formula; symmetry; functional; result
BaHo2NiO5; #71; r2SCAN+U shifted to the HSE06 gap; "RI (long-wavelength limit) 2.02; high-frequency dielectric constant 4.07; refractive index at a wavelength of 589 nm 2.06; long-wavelength birefringence 0.032; double refraction for 589 nm light 0.036; νd 37"
C10H5BrCl2N2; #4; r2SCAN+rVV10 shifted to the HSE06 gap; "RI (long-wavelength limit) 1.84; high-frequency dielectric constant 3.38; refractive index at a wavelength of 589 nm 1.89; long-wavelength birefringence 0.181; double refraction for 589 nm light 0.200; νd 23"
AgBiF4; #109; r2SCAN shifted to the HSE06 gap + spin-orbit coupling; "RI (long-wavelength limit) 1.69; high-frequency dielectric constant 2.86; refractive index at a wavelength of 589 nm 1.73; long-wavelength birefringence 0.023; double refraction for 589 nm light 0.023; νd 27"
La2N5TiV; #36; r2SCAN shifted to the HSE06 gap; "RI (long-wavelength limit) 2.94; high-frequency dielectric constant 8.62; refractive index at a wavelength of 589 nm 3.28; long-wavelength birefringence 0.235; double refraction for 589 nm light 0.380; absorption threshold for vertical transitions at α = 1 μm⁻¹ 1.92 eV"
AsK3O3S; #161; r2SCAN shifted to the HSE06 gap; "RI (long-wavelength limit) 1.68; high-frequency dielectric constant 2.81; refractive index at a wavelength of 589 nm 1.70; long-wavelength birefringence 0.089; double refraction for 589 nm light 0.102; νd 34"
Rb2SrCl4; Pbam; r2SCAN+rVV10 shifted to the HSE06 gap; "RI (long-wavelength limit) 1.58; high-frequency dielectric constant 2.50; refractive index at a wavelength of 589 nm 1.60; long-wavelength birefringence 0.008; double refraction for 589 nm light 0.008; νd 50"
C18H12CrF6; #2; r2SCAN+rVV10 shifted to the HSE06 gap; "RI (long-wavelength limit) 1.80; high-frequency dielectric constant 3.23; refractive index at a wavelength of 589 nm 1.86; long-wavelength birefringence 0.049; double refraction for 589 nm light 0.088; νd 14"
NdSmO2Se; P3m1; r2SCAN shifted to the HSE06 gap; "RI (long-wavelength limit) 2.26; high-frequency dielectric constant 5.09; refractive index at a wavelength of 589 nm 2.33; long-wavelength birefringence 0.035; double refraction for 589 nm light 0.035; νd 22"
AcAs2O6Tl3; #164; r2SCAN shifted to the HSE06 gap; "RI (long-wavelength limit) 2.15; high-frequency dielectric constant 4.62; refractive index at a wavelength of 589 nm 2.24; long-wavelength birefringence 0.049; double refraction for 589 nm light 0.078; νd 17"
CoV2O6·2H2O; #62; r2SCAN+U shifted to the HSE06 gap; "RI (long-wavelength limit) 1.92; high-frequency dielectric constant 3.68; refractive index at a wavelength of 589 nm 2.00; long-wavelength birefringence 0.235; double refraction for 589 nm light 0.273; νd 15"
MgNiO7P2; #2; r2SCAN+U shifted to the HSE06 gap; "RI (long-wavelength limit) 1.66; high-frequency dielectric constant 2.76; refractive index at a wavelength of 589 nm 1.68; long-wavelength birefringence 0.028; double refraction for 589 nm light 0.029; νd 68"
Br4Cs2NpO2; #12; r2SCAN+rVV10 shifted to the HSE06 gap; "RI (long-wavelength limit) 1.83; high-frequency dielectric constant 3.33; refractive index at a wavelength of 589 nm 1.89; long-wavelength birefringence 0.105; double refraction for 589 nm light 0.169; absorption threshold for vertical transitions at α = 1 μm⁻¹ 3.08 eV"
AsSbSr3; #14; r2SCAN+rVV10 shifted to the HSE06 gap; "RI (long-wavelength limit) 2.90; high-frequency dielectric constant 8.41; refractive index at a wavelength of 589 nm 3.87; long-wavelength birefringence 0.047; double refraction for 589 nm light 0.276; absorption threshold for vertical transitions at α = 1 μm⁻¹ 1.39 eV"
Cl5FSnTl2; #107; r2SCAN+rVV10 shifted to the HSE06 gap; "RI (long-wavelength limit) 1.92; high-frequency dielectric constant 3.69; refractive index at a wavelength of 589 nm 1.97; long-wavelength birefringence 0.001; double refraction for 589 nm light 0.000; νd 30"
Mn2HfGe4O12; P4/nbm; r2SCAN+U shifted to the HSE06 gap; "RI (long-wavelength limit) 1.85; high-frequency dielectric constant 3.42; refractive index at a wavelength of 589 nm 1.88; long-wavelength birefringence 0.007; double refraction for 589 nm light 0.007; νd 42"
CoO4RbSr2; #63; r2SCAN+U shifted to the HSE06 gap; "RI (long-wavelength limit) 1.83; high-frequency dielectric constant 3.36; refractive index at a wavelength of 589 nm 1.89; long-wavelength birefringence 0.113; double refraction for 589 nm light 0.140; νd 19"
Ba2ScPuO6; P-1; r2SCAN shifted to the HSE06 gap; "RI (long-wavelength limit) 2.06; high-frequency dielectric constant 4.26; refractive index at a wavelength of 589 nm 2.11; long-wavelength birefringence 0.003; double refraction for 589 nm light 0.005; νd 29"
C18H13BrN2O; #2; r2SCAN+rVV10 shifted to the HSE06 gap; "RI (long-wavelength limit) 1.86; high-frequency dielectric constant 3.48; refractive index at a wavelength of 589 nm 1.94; long-wavelength birefringence 0.313; double refraction for 589 nm light 0.391; νd 14"
C6H5N3O3; #14; r2SCAN+rVV10 shifted to the HSE06 gap; "RI (long-wavelength limit) 1.74; high-frequency dielectric constant 3.01; refractive index at a wavelength of 589 nm 1.78; long-wavelength birefringence 0.425; double refraction for 589 nm light 0.462; νd 25"
F8MnSrZn2; #82; r2SCAN+U shifted to the HSE06 gap; "RI (long-wavelength limit) 1.50; high-frequency dielectric constant 2.27; refractive index at a wavelength of 589 nm 1.51; long-wavelength birefringence 0.008; double refraction for 589 nm light 0.008; νd 79"
BrIn2S; #12; r2SCAN+rVV10 shifted to the HSE06 gap; "RI (long-wavelength limit) 2.62; high-frequency dielectric constant 6.88; refractive index at a wavelength of 589 nm 3.05; long-wavelength birefringence 0.280; double refraction for 589 nm light 0.605; absorption threshold for vertical transitions at α = 1 μm⁻¹ 1.93 eV"
NaBaP3O9·3H2O; #2; r2SCAN shifted to the HSE06 gap; "RI (long-wavelength limit) 1.53; high-frequency dielectric constant 2.33; refractive index at a wavelength of 589 nm 1.54; long-wavelength birefringence 0.032; double refraction for 589 nm light 0.032; νd 81"
C15H16FeO2; P21; r2SCAN+rVV10 shifted to the HSE06 gap; "RI (long-wavelength limit) 1.72; high-frequency dielectric constant 2.94; refractive index at a wavelength of 589 nm 1.74; long-wavelength birefringence 0.061; double refraction for 589 nm light 0.074; νd 44"
Al2As2Ba; #14; r2SCAN+rVV10 shifted to the HSE06 gap; "RI (long-wavelength limit) 3.19; high-frequency dielectric constant 10.2; refractive index at a wavelength of 589 nm 3.96; long-wavelength birefringence 0.126; double refraction for 589 nm light 0.345; absorption threshold for vertical transitions at α = 1 μm⁻¹ 1.78 eV"